Mn2O5 (space group Cmmm, #65) / r2SCAN+U / density 3.99 g/cm^3 / formation energy with respect to competing phases 455 meV per atom / electronic DOS g(EF) 0.39 per eV per atom
Cs3NiO2(O2)2 (space group P-1, #2) / r2SCAN+U / density 3.87 g/cm^3 / formation energy with respect to competing phases 16 meV per atom
MgNiF4 (space group Cmmm, #65) / r2SCAN+U / highest magnetic moment on any atom 1.76 μ_B / spontaneous magnetization 0.35 T / ferromagnetic stabilization energy relative to the lowest competing magnetic order 0.0 meV per magnetic atom
CsFeO2 (space group R-3c, #167) / r2SCAN+U / density 4.93 g/cm^3
LiPbOBr (space group Pnma) / r2SCAN+rVV10 / magnetic moment per atom 0.00 Bohr magnetons per atom
IrAsS (space group Pca21) / HSE06 hybrid DFT / computed E_gap 2.22 eV
UBO4 (space group I41/amd) / r2SCAN+U / E_form -3.06 eV atom⁻¹
FeICl (space group I212121) / r2SCAN+U / E_form -0.77 eV atom⁻¹